Calculated properties

Cu2O7Ta2 (C2) was studied in rSCAN, where its largest on-site spin moment equals 0.658 μB. Al2As3Ga (I-4m2) (+2% biaxial strain in (001), no Poisson relaxation) was studied in GFN1-xTB (tight binding), where its strain energy equals 7.325 meV atom⁻¹ and its average in-plane normal stress (+ tensile, − compressive) equals 2.513 GPa. K6S4Zn (P63mc) (ε_[11-20] = -0.75%, uniaxial) was studied in GGA-PBE, where its mean atomic volume equals 30 Å^3/atom. CoFeNi2 (Pmmm) (ε_biax = -1% in the (001) plane) was studied in LDA, where its magnetic moment per atom equals 1.4 μB/atom.